First-principles data

Lu$_{24}$YCu$_{23}$O$_{72}$ (space group P$\bar{1}$) | r²SCAN+U | average volume per atom 11.0 Å³/atom
AlGeSe (space group R$\bar{3}$m) | r²SCAN+D4 | interlayer slip barrier per unit area 1.21 meV/Å^2
Ba$_{2}$CdAs$_{2}$ (space group Cmc2$_{1}$) | the study of doping limits (r²SCAN, against HSE06's band edges) | n-type Fermi-level limit below E$_{C}$ -0.33 eV | E$_{F}$ − E$_{V}$ at the p-type doping limit -0.30 eV
NiSnS (space group P2$_{1}$3) | r²SCAN+rVV10 | ΔE$_{f}$ -0.46 eV/atom
La$_{4}$GeTe$_{3}$ (space group Cmmm), element: O | r²SCAN+rVV10 | mean oxygen binding energy at interstitial sites 4.03 eV | volume expansion upon O insertion 9.4 % | oxygen atoms accommodated per host formula unit 2
In$_{2}$TeSe$_{2}$ (space group I4$_{1}$md) | hybrid DFT (HSE06) | calculated direct band gap 2.20 eV | calculated band gap including spin-orbit coupling 2.02 eV
Ca$_{3}$Pt$_{4}$Al$_{7}$ (space group Immm), (010)-oriented surface | RPBE | nitrogen adsorption energy calculated with the RPBE functional -1.33 eV
VAs (vanadium monoarsenide) (space group Cmcm), (111)-oriented surface | DFT (r2SCAN) | surface formation energy 1.36 J/m2
Rb4In2S5 (space group P-1) | hybrid DFT (HSE06) | calculated E$_{g}$ 3.15 eV
La$_{2}$InO$_{2}$ (space group Cmcm), no spin | DFT (r2SCAN) | ρ 5.72 g/cc | cohesive energy per atom 5.81 eV/atom | density of states at the Fermi energy 0.843 per eV per atom
Ca2InTaO6 (space group P21/c) | TASK | calculated offset of the lowest direct gap above the band gap from the TASK meta-GGA 0.19 eV
LiB$_{6}$C (space group Amm2) | DFT (r2SCAN) | net magnetic moment μ 0.00 μ_B/atom